Calculated properties

optB88-vdW//rev-vdW-DF2 predicts that the reaction Ni(CH2CHCH2)(Cp)* → Ni(CH2CHCH)(Cp)* + H* on Si-terminated NiSi2(111) precovered with 7.8 Cl per nm² (1.15 nm² cell) (remark: the same calculation in rev-vdW-DF2 missed its lab check on clean surfaces' barriers; the surface itself rearranges; the layer rearranges into a higher form than its reference, and a lower one may exist; it binds differently on the clean surface) has a transition-state destabilization relative to the clean surface, both energies referenced to the gas (positive = less stable) of 1.94 eV.
hybrid DFT (HSE06) gives the vacancy–Mg complex (VO–MgHf) in HfO$_{2}$ (space group Pca2$_{1}$) (charge +1, spin 1/2, on the O site with 3 Hf at a mean 2.10 Å, about C1 symmetry, nucleus: Hf with 7 O at 2.09 to 2.21 Å, 2.14 Å from the atom with the most spin) (remark: this charge is never the stable one; the electron may be partly the host's own; the isotropic part lacks core polarization) a Hf-177 isotropic HFCC of -20.9 MHz and a dipolar ¹⁷⁷Hf hyperfine coupling constant T (A∥ = a$_{iso}$ + 2T) of -0.82 MHz.
optB86b-vdW predicts that a 5-layer stack of MoS2 in AbA CaC AbA BaB AcA stacking (sites lettered from the bottom, anions in capitals) (remark: not checked against measurements; this method probably binds layers somewhat too strongly) has a per-interface interlayer cohesive energy of 25.25 meV/Å^2.
HSE06-D3(BJ)//r2SCAN+rVV10 with a CCSD(T) cluster correction gives the etch step (*O)3SiF + CHF3(g) → (*O)2SiF2 + *OCHF2 (CHF3 breaking the Si-O back bond) on SiO$_{2}$ (amorphous, F coverage 4.1 nm⁻²) (at the Si that starts bonded to F at 1.56, O at 1.61, O at 1.62 and O at 1.64 Å, whose 1.64 Å bond breaks, 1.45 nm² cell) (remark: r2SCAN+rVV10 missed its lab check on barriers; a lower path may exist; one patch of a glass that a learned potential made; one site of one small amorphous model; the surface is metastable, as it has a lower form) a ΔE‡ relative to the adsorbed reactants of 3.19 eV, a transition-state energy relative to the separated reactants of 2.88 eV, a ΔE‡_rev of 4.18 eV and an effective barrier (largest energy rise from an earlier to a later state along the pathway) of 3.19 eV.
rev-vdW-DF2 predicts that Ru(acac)3(ads) → Ru(acac)2(ads) + acac(ads) on CO-precovered Ru(0001) (5.7 CO/nm²) (1.59 nm² cell, acac: acetylacetonate) (remark: this method missed its lab check on clean surfaces' barriers; the path may rise further; only an estimate, as no saddle converged) has an E$_{a}$ from the adsorbed reactant of 0.76 eV.
DFT (r2SCAN) gives vacancy-assisted Ge migration in TiB$_{2}$ (space group P6/mmm) (on Ti's site, paired with a vacancy of Ti) a Bader charge on Ge in the most stable configuration of 0.46 e, a magnetic moment of the germanium atom in the minimum-energy configuration of 0 Bohr magnetons, a ΔV$_{rel}$ (ground state) of 3.7 Å³, a closest Ge-B contact in the lowest-energy structure of 2.00 Å and a closest Ge-Ti contact in the lowest-energy structure of 2.59 Å.
HSE06-D3(BJ)//r2SCAN+rVV10 gives the reaction N-SiH2(NMe2)* + NH3 → N-SiH2(NH2)* + HNMe2 (co-reactant's ligand exchange; following N-H* + SiH2(NMe2)2 → N-SiH2(NMe2)* + HNMe2; the grafted Si is bonded to one NH of the surface) on β-Si$_{3}$N$_{4}$(0001) (NH$_{2}$: 6.0/nm², NH: 6.0/nm²) (1.50 nm² cell) (remark: not checked against measurements) an initial-state adsorption energy ΔE$_{ads}$ (negative if energetically favourable) of -0.29 eV, an overall reaction energy ΔE (isolated reactants → isolated products) of 0.12 eV, a relative energy of the adsorbed product state before desorption (separated reactants = 0) of -0.13 eV and a volatile by-product desorption energy of 0.25 eV.
a mean-field microkinetic model on r2SCAN+rVV10//rev-vdW-DF2 (worse than guessing on published processes) predicts that thermal ALD of MoSi2 on Mo/Si-terminated tetragonal MoSi2(110) from Mo(CO)6, then SiH2I2 (doses: 10 Pa for 2 s then 100 Pa for 10 s, with 5 s purges) (remark: this model missed its lab check; growth from the precursor alone may be false; the model has no sink for the precursor's carbon, so any that stays limits growth; some by-products' volatility is assumed; no growth of MoSi2, with solid SiO2 favoured; that may be false, as this functional puts deposition too far uphill) has a net areal density of Mo atoms added per cycle at 200 °C of 0.034 atoms/nm² and a net areal density of Si atoms added per cycle at 200 °C of 0.069 atoms/nm².
r2SCAN+rVV10 gives perovskite CaTiO3 with 1 Bi for Ca and 1 Sc for Ti in 8 formula units (one quasi-random cell, stress-free, space group P1, pseudocubic axes a ≤ b ≤ c) (remark: not checked against measurements; the perovskite cell's tilts and polarity may come from its cation order; functionals disagree on how polar it is; the cell is polar, so this may be a frozen ferroelectric's response; includes local shifts around the defects) an ionic polarisation (point-charge model, formal valences) of 13.0 μC/cm².
hybrid DFT (HSE06) predicts that a Co dopant on a Zn site (CoZn) in ZnTe (net spin 3 μB at charge 0 and 2 μB at charge -1) (remark: such values missed their lab check) has a relaxation energy in charge state 0, from the equilibrium geometry of charge state -1 of 0.17 eV, a Huang-Rhys parameter for charge state 0, from the relaxed geometry of charge state -1 of 13, an effective phonon energy ħΩ in charge state 0, along the 0/-1 configuration coordinate of 12 meV, a relaxation energy in charge state -1, from the equilibrium geometry of charge state 0 of 0.16 eV, a Huang-Rhys parameter for charge state -1, from the relaxed geometry of charge state 0 of 12 and an effective phonon energy ħΩ in charge state -1, along the 0/-1 configuration coordinate of 11 meV.
HSE06 ΔSCF on r2SCAN+rVV10 geometries gives an N atom (in C9H24N3Ti; bonded to 2 C and Ti; one of 3 alike) of the adsorbed product of the step O-H* + Ti(NEtMe)4 → O-Ti(NEtMe)3* + HNEtMe on hydroxylated anatase TiO$_{2}$(001) surface (4.7 terminal OH/nm²) (coverage 0.78 per nm²) (remark: its lab check passed, but had no case like this; the real surface's full reconstruction is left out; the product may have lower forms) a N 1s core ionization energy (relative to the vacuum level of the surface with no adsorbate, calibrated using one experimental peak) of 402.87 eV.
r2SCAN + one-dimensional multiphonon theory with HSE06 coupling gives N on O's site in HfSiO4 (space group I41/amd) (net spin 1 μB at charge +2 and 0 μB at charge +1, in a metastable form at charge +1) (remark: one charge is never the lowest (negative U); the same atoms are lower as another defect; from an extrapolated curve; such values missed their lab check badly, and real capture can be far faster) a hole trapping cross-section at room temperature, direct multiphonon mechanism, trap charge +1 before capture of 2.7e-19 cm².
rev-vdW-DF2 predicts that the band of the skeletal bend at N bonded to two C, Ge and Hf (mixed with the skeletal bend at Ge bonded to three Ge and N; skeletal bend at CH2 bonded to C and N; the 3rd highest in wavenumber of 3 such; one mode per cell) at the reacting site after the step Hf(NEtMe)4 → Hf(NEtMe)3* + NEtMe* on Ge(100)-p(2×2) (clean, buckled dimers) (1.3 nm² cell) (remark: the product may have lower forms) has an ω$_{harm}$ of 381 cm⁻¹.
DFT (r2SCAN) gives a Ga atom (bonded to 4 O; 3.22 Å from the defect) at an O vacancy (charge +2; the missing O was bonded to 1 In and 2 Ga; nearest metals Ga at 1.9 Å, In at 2.2 Å, Ga at 2.3 Å, Ga at 3.2 Å and Ga at 3.3 Å) in indium gallium oxide (amorphous, 1 In per 5 Ga) (remark: such values missed their lab check; a learned potential made the glass) a ⁷¹Ga NMR quadrupolar coupling parameter C_Q of -7.7 MHz and a η (EFG) of 0.27.
r2SCAN-D4/SMD//B3LYP-D4 predicts that the aqueous reaction NH2OH + SiH(OH)2(GeH3) → SiH(OH)2(ONH2) + GeH4 (undissociated molecules at 1 mol/L in pure water, no explicit solvent) (remark: checked against only a few measurements) has a Gibbs free energy of reaction at 25 °C of -97.4 kJ mol⁻¹.
hybrid DFT (HSE06) predicts that Pd in an interstitial position ($\mathrm{Pd_{i}}$) in Bi$_{3}$SbTe$_{6}$ (space group R$\bar{3}$m) (an ordered alloy, with the pure elements as reservoirs) (remark: a lower state may be missing; a hybrid suits this metal reservoir poorly; not checked against measurements) has a formation energy with the Fermi level at midgap of -0.15 eV, a q minimizing the formation energy E$_{f}$(q) at E$_{F}$ = E$_{g}$/2 above the VBM of 0.00 e and a defect formation energy ΔH$_{D}$,q (q = 0, E$_{F}$ = E$_{V}$) of -0.15 eV.
DFT (PBEsol) predicts that the polar o-phase of Hf$_{0.5}$Zr$_{0.5}$O$_{2}$ (Pca2₁) ((011) film at +3% biaxial strain, one quasi-random Hf16Zr16O64 cell, uniform polarization reversal with the polar and spacer layers swapping roles) (remark: not checked against measurements) has a transition-state energy for polarization switching, relative to the initial polar state of 33.2 meV per formula unit and a spontaneous polarization P$_{s}$ (half the switched charge along c) of 45.2 μC/cm².
DFT (PBEsol) gives randomly placed Sb atoms on Al sites in Al (space group Fm-3m) (2.9 per 100 lattice sites) a root mean square deviation (RMSD) of atomic positions from the lattice sites of 0.08 Å and a peak principal strain w.r.t. the perfect crystal of equal volume, any cell, error up to 2 percentage points of 0.4 %.
RPBE//rev-vdW-DF2 gives the reaction Ni(Me-amd)2(g) + 4 NH3(g) → Ni(s) + 8 HCN(g) + 11 H2(g) (Me-amd: N,N'-dimethylacetamidinate) (remark: this method missed its lab check, putting depositions too far uphill) a reaction energy from total electronic energies of 13.51 eV, a free energy change of the reaction at 200 °C, 1 bar of each gas of 1.73 eV, a free energy change of the reaction at 300 °C, 1 bar of each gas of -0.15 eV and a free energy change of the reaction at 400 °C, 1 bar of each gas of -2.06 eV.
DD-PBE0 on HSE06 geometries gives the Nb–Ga complex (NbZr–GaZr) in baddeleyite (ZrO$_{2}$) (charge +1, spin 1/2, about C1 symmetry) (remark: a lower, rearranged state exists) a combined contribution of all gallium atoms to the net spin magnetisation of -0.01 electrons, a combined contribution of all niobium atoms to the net spin magnetisation of 0.00 electrons, a combined contribution of all oxygen atoms to the net spin magnetisation of 1.03 electrons and a combined contribution of all zirconium atoms to the net spin magnetisation of -0.03 electrons.
HSE06 on r2SCAN+rVV10 geometries gives polar Pca2₁ HfO$_{2}$ containing La on 6.25% of cation sites together with compensating O-site vacancies on 1.56% of O sites (clamped to the polar phase's (111) plane at +3% biaxial strain, in its own lowest orientation, one quasi-random Hf30La2O63 cell) (remark: not checked against measurements) a computed energy band gap (counting any defect levels) of 5.14 eV.
DD-PBE0 on HSE06 geometries gives the P–Mn complex (PN–MnGa) in GaN (charge +1, spin 3/2, about Cs symmetry) a combined contribution of all gallium atoms to the net spin magnetisation of 0.10 electrons, a combined contribution of all manganese atoms to the net spin magnetisation of 3.04 electrons, a combined contribution of all nitrogen atoms to the net spin magnetisation of 0.00 electrons and a combined contribution of all phosphorus atoms to the net spin magnetisation of -0.14 electrons.
rev-vdW-DF2//r2SCAN+rVV10 gives the enol tautomer of acetylacetone on pristine GaP(110) (coverage 0.80 per nm², intact) (remark: the same calculation in r2SCAN+rVV10 missed its lab check) a ΔE$_{ads}$ (negative means binding) of -0.94 eV.
DD-PBE0 on HSE06 geometries gives Hg on C's site in C (space group Fd-3m) (charge -1, spin 1/2, about C3v symmetry, nucleus: C with 3 C at 1.49 Å and 1 Hg at 1.96 Å, with the most spin) an A$_{iso}$(¹³C) of 59.6 MHz, a dipolar ¹³C hyperfine coupling constant T (A∥ = a$_{iso}$ + 2T) of 51.3 MHz and an atomic spin population (Voronoi partitioning) of 0.407 electrons.
r2SCAN+rVV10 on rev-vdW-DF2 geometries gives an ordered monolayer of the phosphonic acid C4H11O3P (R-PO(OH)2 → RPO3H* + H*, R = butyl, H* on a surface anion) on bare tetragonal SrTiO3(001), SrO-ended (3.3 molecules per nm², 1 per cell) (remark: this kind of calculation missed its lab check; such changes were mostly too negative; protons moved, so the layer isn't quite the equation's product) a work function change upon coating (vacuum level shift, no band bending) of 2.94 eV.
r2SCAN-D4//ωB97X-D3(BJ) predicts that the gas-phase reaction CrO$_{2}$Cl$_{2}$ + N$_{2}$H$_{4}$ → CrO$_{2}$(NH$_{2}$NH)Cl + HCl (remark: the same calculation in ωB97M-V missed its lab check on transition metals' reaction enthalpies) has a ΔH$_{rxn}$ at 298 K of -6.5 kJ mol⁻¹.
HSE06+D3(BJ) predicts that an O vacancy near the a-SiO$_{2}$/monolayer-MoS$_{2}$ interface (4.1 Å into the amorphous SiO2 from interface 1, at a site bonded to 2 Si) (remark: one site in one model; shallow levels aren't counted) has a stable charge state across the band gap of monolayer MoS$_{2}$ of 0.00 e.
DFT (PBEsol) gives a random distribution of Cu on the Co sublattice of CoSi$_{2}$ (space group Fm$\bar{3}$m) (5.8 per 100 lattice sites, or 17% of the Co sites) a typical Cu–Cu nearest-neighbor distance of 3.78 Å, a typical d$_{NN}$(Cu→Co) of 3.75 Å, a typical d$_{NN}$(Cu→Si) of 2.35 Å, a typical Co–Co nearest-neighbor distance of 3.76 Å, a typical d$_{NN}$(Co→Si) of 2.26 Å and a typical Si–Si nearest-neighbor distance of 2.62 Å.
HSE06 ΔSCF on r2SCAN geometries gives an O atom (neighbours Ga at 1.83 Å (which has 4 O), In at 2.18 Å (6 O), In at 2.21 Å (6 O); 3.71 Å from the defect) at an O vacancy with one H 2.3 Å away (charge -1; as H on metal; the missing O was bonded to 1 In and 2 Ga; the metals nearest to the vacant site are Ga at 1.5 Å, Zn at 1.6 Å, Zn at 2.3 Å, Ga at 2.5 Å and Ga at 3.0 Å) in amorphous InGaZnO4 (remark: not checked against measurements; a learned potential made the glass; metals trap two of the electrons, and in HSE06 such forms are almost never as stable as charge +1; without the cell's charged background, about 0.2 eV higher per unit of positive charge) a ΔBE(O 1s) relative to the O mean in the defect-free film of -0.09 eV.
HSE06 on r2SCAN geometries predicts that a Zn atom (bonded to 4 O; 3.64 Å from the defect) at an O vacancy holding one H (charge +1; as H on metal; the missing O was bonded to 1 Ga and 3 Zn; nearest metals Zn at 1.7 Å, Zn at 2.0 Å, Ga at 2.1 Å, Zn at 2.9 Å and Ga at 3.4 Å) in amorphous Ga-Zn oxide (Ga:Zn = 1:1) (remark: such values missed their lab check; a learned potential made the glass; the sign means little, as η is near 1) has a zinc-67 quadrupolar coupling C_Q of -29.6 MHz.
DFT (r2SCAN) predicts that a Mn dopant on an Al site (MnAl) in GaAl$_{7}$N$_{8}$ (space group Cm) (an ordered alloy, on the 4b site with 4 N neighbours at a mean 1.89 Å) has a local magnetic moment on the Mn atom in charge state 0, within its PAW sphere of 3.59 Bohr magnetons and a local magnetic moment on the Mn atom in charge state -1, within its PAW sphere of 4.28 Bohr magnetons.
LAK on r2SCAN geometries gives an O atom (bonded to 3 Ga; 3.59 Å from the defect) at an O vacancy holding two H (charge 0; as two H on metals; the missing O was bonded to 3 Ga; nearest metals Ga at 1.7 Å, Ga at 1.9 Å, Ga at 2.0 Å, Ga at 3.2 Å and Zn at 3.2 Å) in gallium zinc oxide (amorphous, 5 Ga per 1 Zn) (remark: such values missed their lab check; a learned potential made the glass; includes a lasting rearrangement of the glass) a ¹⁷O quadrupole coupling C_Q (eQV_zz/h) of 5.20 MHz.